a C vacancy near the interface of SiO2 on 4H-SiC(1-100), 5.6 Å into the 4H-SiC from interface 1, at a site bonded to 4 Si | TASK (remark: one site in one model; shallow levels aren't counted) | stable charge with the Fermi level at the VBM of 4H-SiC: 2 e | stable charge with the Fermi level at the CBM of 4H-SiC: -4 e